Calculated properties

wurtzite GaN (P6$_3$mc), vacancy–Fe defect pair ($\mathrm{V_{N}}$–$\mathrm{Fe_{Ga}}$), charge +3, spin 5/2, about C3v symmetry, nucleus: N with 4 Ga at 1.99 to 2.08 Å and 1 Fe at 2.33 Å, 2.33 Å from the atom with the most spin
functional: PBEsol on HSE06 geometries
isotropic hyperfine parameter A$_{iso}$ of ¹⁴N: 5.73 MHz
nitrogen-14 anisotropic hyperfine parameter (A∥ − a)/2: 1.16 MHz
C$_Q$(¹⁴N): 1.01 MHz
∫(ρ↑ − ρ↓) dV over the atom's Voronoi cell: 0.143 electrons

beta-Si$_3$N$_4$, Mn-for-Si substitution, charge -2, spin 5/2, about Cs symmetry, nucleus: N with 2 Si at 1.65 Å and 1 Mn at 1.98 Å, 1.98 Å from the atom with the most spin
functional: r2SCAN on HSE06 geometries
remark: in a test radical the isotropic part was over 25% off the all-electron value
isotropic hyperfine parameter A$_{iso}$ of ¹⁴N: 1.84 MHz
nitrogen-14 anisotropic hyperfine parameter (A∥ − a)/2: 0.36 MHz

Si$_2$N$_2$O (Cmc2$_1$), Al-for-Si substitution, charge +1, spin 1, about C1 symmetry, nucleus: N with 2 Si at 1.69 to 1.71 Å and 1 Al at 1.79 Å, 2.9 Å from the atom with the most spin
functional: hybrid DFT (HSE06)
isotropic hyperfine parameter A$_{iso}$ of ¹⁴N: 3.48 MHz
nitrogen-14 anisotropic hyperfine parameter (A∥ − a)/2: 1.86 MHz
C$_Q$(¹⁴N): -1.25 MHz
quadrupolar asymmetry parameter η$_Q$: 0.83
∫(ρ↑ − ρ↓) dV over the atom's Voronoi cell: 0.074 electrons
s-orbital spin population in the atom's PAW sphere: 0.003 electrons